Simulation summary

Q: What does PBEsol on HSE06 geometries give for Al_Si–B_Si in HfSiO4 (I41/amd) (charge -1, spin 1/2, about Cs symmetry, nucleus: O with 1 Al at 1.73 Å and 2 Hf at 2.04 to 2.15 Å, 2.77 Å from the atom with the most spin, mean of 2 alike) (remark: the sign means little, as η is near 1)?
A: The quadrupole coupling eQVzz/h of ¹⁷O is 0.65 MHz.

Task: estimate the r2SCAN on HSE06 geometries result for N_O–Sr_Hf in ferroelectric orthorhombic HfO2 (charge 0, spin 1/2, on the O site with 3 Hf at a mean 2.10 Å, about C1 symmetry, nucleus: O with 1 N at 1.38 Å and 4 Hf at 2.25 to 2.66 Å, 1.38 Å from the atom with the most spin) (remark: the electron may be partly the host's own).
Answer: quadrupole coupling eQVzz/h of ¹⁷O -11.8 MHz and net spin on the atom (in its Voronoi cell) 0.144 electrons

Q: What does r2SCAN on HSE06 geometries give for Ga_Al–Mg_Al in alpha-Al2O3 (charge +2, spin 3/2, about C1 symmetry, nucleus: O with 4 Al at 1.87 to 2.02 Å, 4.47 Å from the atom with the most spin)?
A: The quadrupole coupling eQVzz/h of ¹⁷O is -1.05 MHz and the net spin on the atom (in its Voronoi cell) is 0.146 electrons.

Task: estimate the r2SCAN on HSE06 geometries result for Si_Y in cubic Y2O3 (Ia-3) (charge 0, spin 1/2, on the Y site with 6 O at a mean 2.28 Å, about C1 symmetry, nucleus: O with 1 Si at 1.66 Å and 3 Y at 2.52 to 2.75 Å, 2.65 Å from the atom with the most spin) (remark: this charge is never the stable one).
Answer: quadrupole coupling eQVzz/h of ¹⁷O -3.94 MHz and net spin on the atom (in its Voronoi cell) 0.050 electrons

Task: estimate the r2SCAN on HSE06 geometries result for Co_Ge in rutile GeO2 (charge 0, spin 1/2, about D2h symmetry, nucleus: O with 1 Co at 1.87 Å and 2 Ge at 1.89 Å, 1.87 Å from the atom with the most spin, mean of 2 alike).
Answer: quadrupole coupling eQVzz/h of ¹⁷O 7.69 MHz and net spin on the atom (in its Voronoi cell) 0.051 electrons

Task: estimate the r2SCAN on HSE06 geometries result for Ru_Zr in monoclinic ZrO2 (P21/c) (charge +1, spin 3/2, about C1 symmetry, nucleus: O with 1 Ru at 1.87 Å and 2 Zr at 2.15 to 2.23 Å, 1.87 Å from the atom with the most spin).
Answer: quadrupole coupling eQVzz/h of ¹⁷O -4.31 MHz and net spin on the atom (in its Voronoi cell) 0.215 electrons

Q: What does HSE06 give for Mg_Hf–Sr_Hf in HfZrO4 (Pc) (polar orthorhombic phase, Hf and Zr in alternate (001) planes, charge -1, spin 1/2, about C1 symmetry, nucleus: O with 1 O at 1.33 Å, 1 Mg at 2.04 Å, 1 Sr at 2.42 Å and 1 Zr at 2.50 Å, 1.33 Å from the atom with the most spin) (remark: this charge is never the stable one; the sign means little, as η is near 1)?
A: The quadrupole coupling eQVzz/h of ¹⁷O is -14.6 MHz and the field-gradient asymmetry η is 1.

Q: What does r2SCAN on HSE06 geometries give for Mg_Ga–Sn_Ga in beta-Ga2O3 (charge +1, spin 1/2, on the Ga site with 6 O at a mean 2.00 Å and the Ga site with 6 O at a mean 2.00 Å, about C1 symmetry, nucleus: O with 3 Ga at 1.84 to 1.96 Å, 3.03 Å from the atom with the most spin)?
A: The quadrupole coupling eQVzz/h of ¹⁷O is 4.20 MHz and the net spin on the atom (in its Voronoi cell) is 0.042 electrons.

Q: What does r2SCAN on HSE06 geometries give for Tc on Mg's site in MgO (Fm-3m) (charge 0, spin 1/2, about D4h symmetry, nucleus: O with 5 Mg at 2.07 to 2.12 Å and 1 Tc at 2.15 Å, 2.15 Å from the atom with the most spin, mean of 4 alike)?
A: The quadrupole coupling eQVzz/h of ¹⁷O is -2.21 MHz and the net spin on the atom (in its Voronoi cell) is 0.043 electrons.

Task: estimate the HSE06 result for Ag_Zn–Li_Zn in zincite (ZnO) (charge -1, spin 1/2, about Cs symmetry, nucleus: O with 3 Zn at 1.94 to 1.95 Å and 1 Ag at 2.31 Å, 2.31 Å from the atom with the most spin, mean of 2 alike) (remark: the sign means little, as η is near 1).
Answer: quadrupole coupling eQVzz/h of ¹⁷O 1.07 MHz and field-gradient asymmetry η 0.94

Task: estimate the r2SCAN on HSE06 geometries result for Mg_Si–Cu_i in quartz (SiO2) (P3221) (charge +2, spin 3/2, about C1 symmetry, nucleus: O with 2 Si at 1.60 to 1.63 Å, 5.28 Å from the atom with the most spin).
Answer: quadrupole coupling eQVzz/h of ¹⁷O -4.06 MHz and net spin on the atom (in its Voronoi cell) 0.113 electrons

Task: estimate the PBEsol on HSE06 geometries result for Tc_Ti in rutile TiO2 (charge 0, spin 3/2, about D2h symmetry, nucleus: O with 2 Ti at 1.94 to 1.96 Å and 1 Tc at 1.99 Å, 1.99 Å from the atom with the most spin, mean of 4 alike) (remark: the sign means little, as η is near 1).
Answer: quadrupole coupling eQVzz/h of ¹⁷O -2.34 MHz